tetragonal Ti5NbAl2 (I4/mmm, No. 139); r2SCAN meta-GGA; magnitude of e²qQ/h at the Al site 5.65 MHz; Al NQR frequency ν_NQR (highest line) 1.70 MHz
hexagonal SrCaPd4Sn2 (P-6m2, No. 187); r2SCAN meta-GGA; average QTAIM atomic volume of Sr 19.8 Å³; average QTAIM atomic volume of Ca 13.8 Å³; average QTAIM atomic volume of Pd 23.6 Å³; average QTAIM atomic volume of Sn 25.2 Å³